Computed values

yttrium niobate in I41md, #109 | PET-OMat-S (machine-learned potential) | lowest optical phonon at the zone centre (negative if imaginary): -89.27 cm⁻¹
IrPdGeSi in Pmn21, #31 | PET-OMat-S (machine-learned potential) | lowest optical phonon at the zone centre (negative if imaginary): 84.19 cm⁻¹
MnAl3 in Pm-3m, #221 | BLYP | lowest optical phonon at the zone centre (negative if imaginary): 158.3 cm⁻¹
sodium orthovanadate in I-42m, #121 | LDA | lowest optical phonon at the zone centre (negative if imaginary): 131.4 cm⁻¹
HfPtS2Se2 in P2/m | rev-vdW-DF2 | lowest optical phonon at the zone centre (negative if imaginary): -91.44 cm⁻¹
ordered Ga0.8In0.2P0.6As0.4 in Cm, #8 | PET-OMAD-S (machine-learned potential) | lowest optical phonon at the zone centre (negative if imaginary): 59.50 cm⁻¹
CdHg2Zn2Te5 in Imm2, +2.25% uniaxial strain along [100], other dimensions held | PET-OMAD-S+D3(BJ) (machine-learned potential) | lowest optical phonon at the zone centre (negative if imaginary): 15.21 cm⁻¹
ZrHf2SSe5 in P3m1, #156 | rVV10 | lowest optical phonon at the zone centre (negative if imaginary): 18.35 cm⁻¹
wurtzite indium nitride in P63mc, #186, +1.5% biaxial strain in the (10-10) plane | GFN1-xTB (tight binding) | lowest optical phonon at the zone centre (negative if imaginary): 68.79 cm⁻¹
platinum disulfide in P-3m1, #164 | PBE+D3(BJ) | lowest optical phonon at the zone centre (negative if imaginary): 293.6 cm⁻¹
ZrWTe8 in P422, #89 | PBEsol | lowest optical phonon at the zone centre (negative if imaginary): 57.12 cm⁻¹
TiNiSi in F-43m, +0.8% uniaxial strain along [111] | PBE | lowest optical phonon at the zone centre (negative if imaginary): 287.9 cm⁻¹
titanium orthosilicate in P63mc, #186 | PBE | lowest optical phonon at the zone centre (negative if imaginary): -39.05 cm⁻¹
LiIn in Fd-3m | PBEsol | lowest optical phonon at the zone centre (negative if imaginary): 131.8 cm⁻¹
ordered Mg0.5Cd0.5Te in I-42d, #122 | PBEsol | lowest optical phonon at the zone centre (negative if imaginary): 39.03 cm⁻¹ | mean electronic relative permittivity: 6.884
Y2MnCoPb2 in P-4m2, #115 | MACE-MPA-0 (machine-learned potential) | lowest optical phonon at the zone centre (negative if imaginary): 28.97 cm⁻¹